First-principles data

crystal  space group  case  functional  remark  result
Y5In2O2  Imma  -  r²SCAN  metallic, and in good metals electrons carry most of the heat  bulk over shear modulus 2.10; longitudinal sound speed 4.69 km/s; transverse sound speed 2.53 km/s; mean sound speed 2.83 km/s; Debye temperature 293 K; minimum lattice thermal conductivity 0.66 W/(m K)
GaAu₅Mg  P4/mmm, no. 123  -  r²SCAN  -  volume 17.9 Å³/atom
YRhPdSn  F-43m  -  r²SCAN  -  shear modulus 32.1 GPa; Young's modulus 89.2 GPa; Poisson ratio 0.39; density 9.28 g/cm³; hydrostatic bulk modulus 132 GPa; universal anisotropy index 0.35
LaPtSb  P63/mmc  -  r²SCAN+rVV10  -  electrons per atom (filled shells, La 5d) 2.0; band centre from the Fermi level (filled shells, La 5d) -3.08 eV; electrons per atom (filled shells, La 4f) 0.2; band centre from the Fermi level (filled shells, La 4f) -2.13 eV; electrons per atom (filled shells, Pt 5d) 9.1; band centre from the Fermi level (filled shells, Pt 5d) -3.55 eV
VCeO₄F  C2/m, no. 12  -  r²SCAN shifted to the HSE06 gap  -  refractive index at 589 nm (along b) 2.15; refractive index at 589 nm (at 17° from a) 2.22; refractive index at 589 nm (at 34° from c) 2.29
ReRb₂Br₄F₂  C2/m, no. 12  -  r²SCAN+rVV10  -  electrons per atom (filled shells, F 2p) 5.6; band centre from the valence band top (filled shells, F 2p) -4.61 eV
AlGa₄In  C2/m, no. 12  -  r²SCAN  -  reflectance (450 nm) 76 %; reflectance (550 nm) 76 %; reflectance (633 nm) 77 %; reflectance (650 nm) 77 %
Fe₂Cs₄S₅  P1̄, no. 2  -  r²SCAN+rVV10  -  distance to the next valence band of its spin 0.14 eV
NaLuS₂O₈  P2₁/m, no. 11  -  r²SCAN  -  mean electron effective mass 2.00 m_e
Zr₃Y₄O₁₂  P1̄, no. 2  -  r²SCAN  -  elastic constant (C24) 7.1 GPa; elastic constant (C25) -7.5 GPa; elastic constant (C26) 2.8 GPa; elastic constant (C34) 18.5 GPa; elastic constant (C35) -4.1 GPa; elastic constant (C36) -7.3 GPa
Cs₂CaAg₂(SCN)₆·2H₂O  P2₁/c, no. 14  -  r²SCAN+rVV10  -  field gradient Vzz (Ca) 1.94 ×10²¹ V/m²; field gradient's asymmetry (Ca) 0.22; quadrupole coupling size (Ca) 1.91 MHz; highest NQR line (Ca) 0.408 MHz; field gradient Vzz (O) -13.5 ×10²¹ V/m²; field gradient's asymmetry (O) 0.80
Hf2Zr3Rh  Cmmm  -  r²SCAN  -  interband ε2 (0.5 eV) 91; interband ε2 (0.75 eV) 61; interband ε2 (1 eV) 47; interband ε2 (1.25 eV) 34; interband ε2 (1.5 eV) 26; interband ε2 (2 eV) 21
Eu₄AsS₃  I4/mmm, no. 139  -  r²SCAN+rVV10  -  nearest neighbours (Eu–S) 2.92 Å; nearest neighbours (Eu–As) 2.95 Å
RhCo₃La₈  Cm, no. 8  -  r²SCAN  -  states at the Fermi level per eV per atom of its element (La 5d) 0.73; states at the Fermi level per eV per atom of its element (La 4f) 0.072; states at the Fermi level per eV per atom of its element (Co 3d) 0.22; states at the Fermi level per eV per atom of its element (Rh 4d) 0.10
NpPdBaTe₃  P2₁/m, no. 11  Np-237 Mossbauer data  r²SCAN+rVV10  -  isomer shift against NpAl2 (Np) 23 mm/s
SnNi₄Hf  F4̄3m, no. 216  -  r²SCAN  -  states at Fermi level with spin-orbit coupling 0.66 per eV per atom
In₃La₅O  I4/mcm, no. 140  -  r²SCAN  -  reflectance (450 nm) 43 %; reflectance (550 nm) 52 %; reflectance (633 nm) 52 %; reflectance (650 nm) 52 %
WCaB₄  P6/mmm, no. 191  -  r²SCAN  -  unscreened plasma energy of free electrons 4.84 eV; least unscreened plasma energy over polarisations 2.72 eV; lowest plasmon 20.28 eV; plasmonic quality −ε1/ε2 at 633 nm 0.07; sunlight absorbed by an opaque piece 45 %; daylight through a 10 nm film 36 %
Rb₆Br₂Cl₃F  C2/m, no. 12  -  r²SCAN + spin-orbit coupling  -  valence spin splitting 0.00 meV; valence spin splitting coefficient α 0.00 eV Å; conduction spin splitting 0.00 meV; conduction spin splitting coefficient α 0.00 eV Å
GaCuPdCa  R3m, no. 160  -  r²SCAN  -  volume 19.8 Å³/atom
C12H12CdCl2N2O2  P-1  -  HSE06  -  calculated band gap 3.64 eV
Ta4Pd3Te16  C2/m  -  r²SCAN+rVV10  -  colour CIELAB (L*) 73; colour CIELAB (a*) 2; colour CIELAB (b*) 3; colour CIELAB (C*) 4
CaSrGe₃  Cmcm, no. 63  -  r²SCAN  -  absorption of a small sphere in water (400 to 700 nm) 13 μm²/μm³; absorption of a small sphere in water (700 to 1350 nm) 10 μm²/μm³
VCsPS₅  P1̄, no. 2  -  r²SCAN+rVV10  -  bulk modulus 13 GPa
Ag₅Te₄  P1̄, no. 2  -  r²SCAN  -  mean Bader charge (Ag) 0.17 e; mean Bader charge (Te) -0.21 e
Mn₂CdCl₆  C2/m, no. 12  -  r²SCAN+U+rVV10  -  electron mass (at 15° from the normal to the ab plane) 0.48 m_e; electron mass (along b) 0.50 m_e; electron mass (at 15° from a) 0.76 m_e
Al₂ZnAu₄Mg  R3̄m, no. 166  -  r²SCAN  -  unscreened plasma energy of free electrons 8.07 eV; least unscreened plasma energy over polarisations 8.01 eV; lowest plasmon 12.10 eV; plasmonic quality −ε1/ε2 at 633 nm 0.87; sunlight absorbed by an opaque piece 19 %; daylight through a 10 nm film 15 %
La5Sn2P2  Cmce  -  r²SCAN+rVV10  -  calculated band gap 0.00 eV
CuRbFr₂F₆  Fm3̄m, no. 225  -  HSE06  -  calculated band gap 4.30 eV
MnMg₅O₆  C2/m, no. 12  -  r²SCAN+U  -  gap slope with pressure 29.7 meV/GPa; calculated gap slope with log volume -4.90 eV; calculated least direct gap slope with log volume -4.90 eV; log moment slope with log volume 0.01; hydrostatic bulk modulus 165 GPa
Fe2PdBr6Cl2  P-3  -  r²SCAN+U+rVV10  -  electron density of states mass 3.8 m_e; effective density of conduction states at 300 K 1.9e+20 per cm³; distance to the next conduction band of its spin 0.05 eV; distance to the conduction bottom of the other spin 0.40 eV; hole mass 3.7 m_e; hole density of states mass 4.8 m_e
Al₄Co₅Fe  P4/mmm, no. 123  -  r²SCAN  -  net magnetic moment 0.56 μB/atom